GaAlPtAg3 (Pm, monoclinic) was studied in WC (remark: doubtful: it includes the strain energy of another functional's geometry), where its mixing enthalpy with respect to Pmc21 Ag4AlGa and Pmc21 Pt4AlGa equals -41.05 meV/atom.